At the r²SCAN-L level, Pd in Fm-3m (-1.6% uniaxial strain along [111]) shows a resistivity–mean free path product in the basal plane of 4.699 10⁻¹⁶ Ω m², an out-of-plane (c-axis) ρλ product of 3.955 10⁻¹⁶ Ω m², an E_strain of 1.683 meV/atom and a uniaxial normal stress (compression negative) of -2.712 GPa. According to PBEsol, WRh2Al in I4/mmm, #139 (fixed TaRh2Al cell) has a resistivity–mean free path product in the basal plane of 8.160 10⁻¹⁶ Ω m² and an out-of-plane (c-axis) ρλ product of 9.396 10⁻¹⁶ Ω m². At the PBEsol level, CaHf2Pt3 in P4/mmm, #123 shows a resistivity–mean free path product in the basal plane of 9.511 10⁻¹⁶ Ω m², an out-of-plane (c-axis) ρλ product of 20.08 10⁻¹⁶ Ω m², a Poisson's ratio (Voigt–Reuss–Hill average) of 0.363, a polycrystalline longitudinal sound velocity of 3.460 km s⁻¹, an isotropic aggregate VS of 1.604 km s⁻¹ and a Debye temperature from elastic constants of 200.6 K. According to PBEsol, MgNi2B2 in I4/mmm, #139 has a resistivity–mean free path product in the basal plane of 8.067 10⁻¹⁶ Ω m², an out-of-plane (c-axis) ρλ product of 7.321 10⁻¹⁶ Ω m², a Poisson's ratio (Voigt–Reuss–Hill average) of 0.298, a polycrystalline longitudinal sound velocity of 7.543 km s⁻¹, an isotropic aggregate VS of 4.045 km s⁻¹ and a Debye temperature from elastic constants of 630.2 K. At the PBEsol level, BaMg2AgAl in I4mm, #107 shows a resistivity–mean free path product in the basal plane of 17.01 10⁻¹⁶ Ω m², an out-of-plane (c-axis) ρλ product of 16.64 10⁻¹⁶ Ω m², a Poisson's ratio (Voigt–Reuss–Hill average) of 0.387, a polycrystalline longitudinal sound velocity of 3.599 km s⁻¹, an isotropic aggregate VS of 1.547 km s⁻¹ and a Debye temperature from elastic constants of 175.2 K. At the r2SCAN level, ZnZr2N in R3m shows a resistivity–mean free path product in the basal plane of 14.50 10⁻¹⁶ Ω m² and an out-of-plane (c-axis) ρλ product of 20.96 10⁻¹⁶ Ω m². According to PBEsol, LaTiAs in P4/nmm, #129 has a resistivity–mean free path product in the basal plane of 16.77 10⁻¹⁶ Ω m², an out-of-plane (c-axis) ρλ product of 36.95 10⁻¹⁶ Ω m², a Poisson's ratio (Voigt–Reuss–Hill average) of 0.341, a polycrystalline longitudinal sound velocity of 4.149 km s⁻¹, an isotropic aggregate VS of 2.039 km s⁻¹ and a Debye temperature from elastic constants of 244.0 K. According to vdW-DF-cx, L11 PtCu has a resistivity–mean free path product in the basal plane of 6.712 10⁻¹⁶ Ω m² and an out-of-plane (c-axis) ρλ product of 14.90 10⁻¹⁶ Ω m². At the PBEsol level, Mg2Ti3Ag in P4/mmm (remark: doubtful: it relaxed to a cell whose proportions differ from the given one's by over 8%) shows a resistivity–mean free path product in the basal plane of 13.43 10⁻¹⁶ Ω m² and an out-of-plane (c-axis) ρλ product of 27.94 10⁻¹⁶ Ω m². At the r²SCAN+SOC level, VPd in P4/mmm, #123 shows a resistivity–mean free path product in the basal plane of 7.041 10⁻¹⁶ Ω m² and an out-of-plane (c-axis) ρλ product of 7.575 10⁻¹⁶ Ω m². According to PBEsol, BaLuTe2 in R-3m, #166 (fixed BaLaTe2 cell) has a resistivity–mean free path product in the basal plane of 21.73 10⁻¹⁶ Ω m² and an out-of-plane (c-axis) ρλ product of 28.21 10⁻¹⁶ Ω m². According to optB88-vdW, MoP in P-6m2, #187 ((0001)-plane biaxial strain: +1%) has a resistivity–mean free path product in the basal plane of 12.99 10⁻¹⁶ Ω m², an out-of-plane (c-axis) ρλ product of 9.262 10⁻¹⁶ Ω m², an E_strain of 3.098 meV/atom and an average of the two in-plane principal stresses (tension taken as positive) of 3.538 GPa. According to PBEsol, MoB2 in I41/amd, #141 has a resistivity–mean free path product in the basal plane of 5.374 10⁻¹⁶ Ω m², an out-of-plane (c-axis) ρλ product of 10.21 10⁻¹⁶ Ω m², a Poisson's ratio (Voigt–Reuss–Hill average) of 0.274, a polycrystalline longitudinal sound velocity of 8.623 km s⁻¹, an isotropic aggregate VS of 4.815 km s⁻¹ and a Debye temperature from elastic constants of 779.7 K. Measurements on MoB2 (phase not stated) find a Debye temperature of 534 K (calorimetric, low-temperature heat capacity). At the PBEsol level, SrYZn in P4/nmm, #129 shows a resistivity–mean free path product in the basal plane of 20.13 10⁻¹⁶ Ω m², an out-of-plane (c-axis) ρλ product of 39.46 10⁻¹⁶ Ω m², a Poisson's ratio (Voigt–Reuss–Hill average) of 0.298, a polycrystalline longitudinal sound velocity of 3.400 km s⁻¹, an isotropic aggregate VS of 1.824 km s⁻¹ and a Debye temperature from elastic constants of 193.1 K. According to PBEsol, Ti2Au2C in R-3m, #166 has a resistivity–mean free path product in the basal plane of 25.59 10⁻¹⁶ Ω m², an out-of-plane (c-axis) ρλ product of 21.85 10⁻¹⁶ Ω m², a Poisson's ratio (Voigt–Reuss–Hill average) of 0.325, a polycrystalline longitudinal sound velocity of 4.699 km s⁻¹, an isotropic aggregate VS of 2.393 km s⁻¹ and a Debye temperature from elastic constants of 329.1 K. According to PBEsol, PtCu2 in I4/mmm, #139 has a resistivity–mean free path product in the basal plane of 7.294 10⁻¹⁶ Ω m² and an out-of-plane (c-axis) ρλ product of 10.26 10⁻¹⁶ Ω m². At the PBEsol level, Sr2Au2GeSi in P4mm, #99 shows a resistivity–mean free path product in the basal plane of 12.85 10⁻¹⁶ Ω m², an out-of-plane (c-axis) ρλ product of 51.21 10⁻¹⁶ Ω m², a Poisson's ratio (Voigt–Reuss–Hill average) of 0.297, a polycrystalline longitudinal sound velocity of 3.283 km s⁻¹, an isotropic aggregate VS of 1.765 km s⁻¹ and a Debye temperature from elastic constants of 203.7 K. According to r2SCAN, Pt2CuAl in P4mm, #99 has a resistivity–mean free path product in the basal plane of 10.41 10⁻¹⁶ Ω m² and an out-of-plane (c-axis) ρλ product of 37.16 10⁻¹⁶ Ω m². According to AM05, PtRh in P-6m2 has a resistivity–mean free path product in the basal plane of 4.226 10⁻¹⁶ Ω m² and an out-of-plane (c-axis) ρλ product of 3.426 10⁻¹⁶ Ω m². According to r2SCAN, IrPt2Zn in P4/mmm, #123 has a resistivity–mean free path product in the basal plane of 7.464 10⁻¹⁶ Ω m² and an out-of-plane (c-axis) ρλ product of 7.057 10⁻¹⁶ Ω m². At the r2SCAN level, Ga3C in R-3m, #166 (fixed Al3C cell) shows a resistivity–mean free path product in the basal plane of 8.357 10⁻¹⁶ Ω m² and an out-of-plane (c-axis) ρλ product of 11.32 10⁻¹⁶ Ω m². At the BEEF-vdW level, Ca2Ag in I4/mmm, #139 shows a resistivity–mean free path product in the basal plane of 13.95 10⁻¹⁶ Ω m² and an out-of-plane (c-axis) ρλ product of 15.05 10⁻¹⁶ Ω m². At the r2SCAN level, ScIrPtSn in I-4m2, #119 shows a resistivity–mean free path product in the basal plane of 78.81 10⁻¹⁶ Ω m² and an out-of-plane (c-axis) ρλ product of 37.25 10⁻¹⁶ Ω m². According to r2SCAN, NbPt3 in P4/mmm, #123 has a resistivity–mean free path product in the basal plane of 5.229 10⁻¹⁶ Ω m² and an out-of-plane (c-axis) ρλ product of 12.32 10⁻¹⁶ Ω m². According to PBEsol, PtZn2In in I-4m2 has a resistivity–mean free path product in the basal plane of 13.23 10⁻¹⁶ Ω m² and an out-of-plane (c-axis) ρλ product of 21.66 10⁻¹⁶ Ω m². According to r2SCAN, Ta3In in P4/mmm (+2.4% uniaxial strain along [001]) has a resistivity–mean free path product in the basal plane of 12.83 10⁻¹⁶ Ω m², an out-of-plane (c-axis) ρλ product of 35.50 10⁻¹⁶ Ω m², an E_strain of 4.578 meV/atom and a uniaxial normal stress (compression negative) of 3.297 GPa. At the PBEsol level, BaAuZn2Ga in I4mm, #107 shows a resistivity–mean free path product in the basal plane of 15.71 10⁻¹⁶ Ω m², an out-of-plane (c-axis) ρλ product of 20.07 10⁻¹⁶ Ω m², a Poisson's ratio (Voigt–Reuss–Hill average) of 0.393, a polycrystalline longitudinal sound velocity of 3.157 km s⁻¹, an isotropic aggregate VS of 1.326 km s⁻¹ and a Debye temperature from elastic constants of 160.6 K. At the PBEsol level, Nb4CN in I-4m2 shows a resistivity–mean free path product in the basal plane of 9.895 10⁻¹⁶ Ω m², an out-of-plane (c-axis) ρλ product of 22.93 10⁻¹⁶ Ω m², a Poisson's ratio (Voigt–Reuss–Hill average) of 0.327, a polycrystalline longitudinal sound velocity of 6.372 km s⁻¹, an isotropic aggregate VS of 3.231 km s⁻¹ and a Debye temperature from elastic constants of 450.2 K. At the PBEsol level, SrLaPd2 in P4/mmm, #123 shows a resistivity–mean free path product in the basal plane of 17.17 10⁻¹⁶ Ω m², an out-of-plane (c-axis) ρλ product of 16.97 10⁻¹⁶ Ω m², a Poisson's ratio (Voigt–Reuss–Hill average) of 0.331, a polycrystalline longitudinal sound velocity of 3.346 km s⁻¹, an isotropic aggregate VS of 1.681 km s⁻¹ and a Debye temperature from elastic constants of 193.5 K. According to PBEsol, SrMgCuSi2 in I-4m2, #119 has a resistivity–mean free path product in the basal plane of 19.27 10⁻¹⁶ Ω m², an out-of-plane (c-axis) ρλ product of 23.04 10⁻¹⁶ Ω m², a Poisson's ratio (Voigt–Reuss–Hill average) of 0.210, a polycrystalline longitudinal sound velocity of 5.848 km s⁻¹, an isotropic aggregate VS of 3.543 km s⁻¹ and a Debye temperature from elastic constants of 435.9 K. According to PBEsol, Ca2Pd3Au in R-3m, #166 has a resistivity–mean free path product in the basal plane of 17.39 10⁻¹⁶ Ω m², an out-of-plane (c-axis) ρλ product of 13.60 10⁻¹⁶ Ω m², a Poisson's ratio (Voigt–Reuss–Hill average) of 0.319, a polycrystalline longitudinal sound velocity of 4.369 km s⁻¹, an isotropic aggregate VS of 2.255 km s⁻¹ and a Debye temperature from elastic constants of 282.2 K. At the r2SCAN level, VAgZn2 in P4/mmm shows a resistivity–mean free path product in the basal plane of 11.53 10⁻¹⁶ Ω m² and an out-of-plane (c-axis) ρλ product of 14.63 10⁻¹⁶ Ω m².